{"compound": "VSi", "space_group": "Pnma, no. 62", "method": "r²SCAN-L", "calculated band-gap energy [eV]": 0.00}
{"compound": "HfOsP", "space_group": "P6̄2m, no. 189", "method": "HSEsol", "calculated band-gap energy [eV]": 0.00, "expt.": "band gap 0 eV (Fe2P type, a metal, no gap)"}
{"compound": "NaCl-type cadmium sulphide", "system": "+0.5% strain applied along the [110] axis", "method": "WC", "remark": "doubtful: the gap is so narrow that the bands may be crossed or inverted", "calculated band-gap energy [eV]": 0.10, "expt.": "unstrained CdS (phase not stated): band gap 2.4 eV (bulk macrocrystals)"}
{"compound": "La₂MnSn", "space_group": "R3m, no. 160", "method": "PBEsol+SOC", "remark": "not the ground state", "calculated band-gap energy [eV]": 0.00}
{"compound": "Ca2HgNAs", "space_group": "P4/mmm", "method": "HSE06", "calculated band-gap energy [eV]": 0.00}
{"compound": "SnGeO₄", "space_group": "I4̄m2, no. 119", "method": "GLLB-SC", "calculated band-gap energy [eV]": 3.41}
{"compound": "TiTa₃Nb₄", "space_group": "P4/mmm, no. 123", "method": "HSE06", "calculated band-gap energy [eV]": 0.00}
{"compound": "BSe", "space_group": "P-3m1", "method": "PBEsol0", "calculated band-gap energy [eV]": 3.23}